compound, space group, system, functional, result
F3HMgZn, #63, -, GGA-PBEsol, E_form -2.16 eV per atom
FH4P, #186, -, GGA-PBEsol, lattice parameter a 5.745 Å; c-axis lattice parameter 9.281 Å
CuI2O2Sr2, #139, "nanosheet, 1L nanosheet", DFT-LDA, work function φ 6.32 eV
AlTi (11-20), #187, 8.5 Å thick film, r²SCAN, density of states within about 0.2 eV of the Fermi energy 0.760 states/eV per atom
Pb2Ge6S3Se5, -, sheet, HSE, ionization potential (IP) 5.05 eV
ordered Hf0.5Zr0.5N, #187, "C_N (next to 6 Hf), 16.7% C-doped", GGA-PBE, density of states within about 0.4 eV of the Fermi energy 0.263 states/eV per atom
AsBi2I4S4Sb, #6, -, PET-OMat-S+D3(BJ) (machine-learned potential), V/N 28.9 Å³ per atom
AsCo2S2Sb, #4, -, GGA-PBE, V/N 15.7 Å³ per atom